Simulation summary

formula	space group	theory	remark	energy relative to the P43212 structure [meV/atom]
CdP2	Pna21	PBE+D3(BJ)	doubtful: it includes the strain energy of another functional's geometry	0.34
high quartz (silicon(IV) oxide)	-	BKS (force field)	-	-45.38